Computed values

[rev-vdW-DF2] solid Fe(C7H3N2)(C5H5) (C7H3N2 has SMILES N#CC1=CC=CC1=C=[N-]), molecular crystal, space group P21/m, 2 formula units per primitive cell: density = 1.686 g/cm³, lattice constant along the unique axis = 11.410 Å, lowest optical phonon wavenumber at Γ = 42 cm-1
[r2SCAN] tetragonal NbAl3 [I4/mmm], D022 structure, uniaxial tension along [100] at a constant hydrostatic pressure of 8 GPa, all other stress components relaxed, stress and strain measured from the hydrostatic state: transverse strain (perpendicular to the load and to [010], at 1% tensile strain) = -0.1 %, transverse strain (perpendicular to the load and to [010], at 2.5% tensile strain) = -0.3 %, transverse strain (perpendicular to the load and to [010], at 5% tensile strain) = -0.5 %, transverse strain (perpendicular to the load and to [010], at 7.5% tensile strain) = -0.6 %, transverse strain (perpendicular to the load and to [010], at 10% tensile strain) = -0.6 %, transverse strain (perpendicular to the load and to [010], at 12.5% tensile strain) = -0.6 %
[optB88-vdW//rev-vdW-DF2] reaction AlH2(iPr-amd)* → AlH(iPr-amd)* + H* on Al/Cu-terminated θ-CuAl2(101), iPr-amd: N,N'-diisopropylacetamidinate (remark: the same calculation in rev-vdW-DF2 missed its lab check): activation barrier from the adsorbed reactant = 0.19 eV, energy of the transition state relative to the gas-phase reactant = -1.20 eV
[RPBE//rev-vdW-DF2] reaction Sc(Me-amd)Cp2* → Sc(CH3NC(CH3)NCH2)Cp2* + H* on Al/Sc-terminated Al3Sc(111) precovered with 2.0 Me-amd per nm², 2.03 nm² cell, Me-amd: N,N'-dimethylacetamidinate (remark: the reactant is unbound in this method, so this means little): activation barrier from the adsorbed reactant = 1.22 eV
[PBEsol (partly with r2SCAN force constants) + T-matrix and Boltzmann transport] rhombohedral ZnInGaO4 [R3m], Mn incorporated on the Ga sublattice (Mn_{Ga}), ordered structure, neutral defect, 4 unpaired electrons, defect concentration 1 × 10²⁰ cm⁻³, directionally averaged (remark: the same calculation in r2SCAN missed its lab check; leaves out scattering by the defect's spin or reorientation; the real, disordered material conducts heat much less well): lattice thermal conductivity at 300 K (with only the defect's mass change) = 22.7 W/(m K), lattice thermal conductivity at 300 K (with only the defect's force-constant change) = 21.8 W/(m K)
[HSE06 on r2SCAN geometries] hexagonal AlN [P6_3mc], Be on Al's site at the threading edge (a-type) dislocation, Burgers vector 1/3⟨11-20⟩, line along [0001], glide plane (1-100), core structure: 4 ring, one defect per 10.0 Å of line (remark: the same calculation in r2SCAN missed its lab check in Si; the clean core has a lower form, which was corrected for): binding energy to the dislocation (positive if they attract, Fermi level 0.5 eV above the valence band) = 2.75 eV, binding energy to the dislocation (positive if they attract, Fermi level 3.72 eV above the valence band) = 1.78 eV
[harmonic transition-state theory on RPBE//rev-vdW-DF2] reaction Ni(Me-amd)2* → Ni(CH3NC(CH3)NCH2)(Me-amd)* + H* on Ni/Si-terminated NiSi(111) precovered with 2.6 N(CH3)2 per nm², 1.54 nm² cell, Me-amd: N,N'-dimethylacetamidinate (remark: the surface itself rearranges; the layer rearranges into a higher form than its reference, and a lower one may exist; only an estimate, as no saddle converged; may be too fast, as any rise to the separated fragments isn't counted): log10 of the reaction probability per collision from the gas (300 °C, if the layer doesn't block it) = -30.1
[r2SCAN+rVV10] clean GaAs(110) surface after uptake of 8.9 H atoms/nm², removal of one surface atom as GaH(g), simulation cell with a 1.35 nm² cross-section parallel to the surface (remark: not checked against measurements; an upper bound): removal energy (at the easiest site found, with any ligands taken from the surface) = 4.55 eV
[PBE0-D3(BJ) on r2SCAN+rVV10 geometries] amorphous porous organosilicate (SiCOH) with a 2:3 molar ratio of methyl groups to silicon (Si27C18O45H54 structural model), reaction Si-O + CH3OH → Si-OCH3 + H-O of one molecule with one Si-O bond, at one Si–O–Si linkage of 128°, 1.64 Å breaking bond selected for a low-energy saddle point, target Si bonded to 3 O and 1 C, leaving O to 2 Si (remark: not checked against measurements; the glass is a bond-switching model): energy of the molecule beside the bond before it reacts (relative to the free gas and the empty glass) = -0.43 eV
[LAK on r2SCAN geometries] In-Ga-Zn oxide (amorphous, 3:2:1 metal atomic ratio), O atom (bonded to 1 Ga and 3 Zn; 3.34 Å from the defect) at an O vacancy (charge +2; the missing O was bonded to 1 In and 2 Ga; nearest metals Ga at 1.7 Å, In at 2.3 Å, Ga at 2.9 Å, Ga at 3.0 Å and In at 3.5 Å) (remark: such values missed their lab check; a learned potential made the glass): quadrupole coupling C_Q of ¹⁷O = 3.62 MHz
[optB86b-vdW] a bilayer of WSSe (Se-W-S from the bottom) on WSSe (S-W-Se from the bottom) in AbA BcB stacking, under a vertical pressure of 8 GPa, sites lettered from the bottom, anions in capitals (remark: not checked against measurements; sensitive to the choice of valence shells): interlayer spacing between the facing atomic planes = 2.721 Å
[RPBE//r2SCAN+rVV10] Si(100) 2×1 with both atoms of every dimer bearing one I, etch step (*Si)2(*SiI)SiI → the surface without it + SiI2(g) (SiI2 leaving, with its neighbour's I), simulation cell with a 1.18 nm² cross-section parallel to the surface (remark: r2SCAN+rVV10 missed its lab check on barriers; for the first to leave a perfect terrace; includes the strain of a crowded layer; the saddle may be that of another motion): activation barrier = 3.07 eV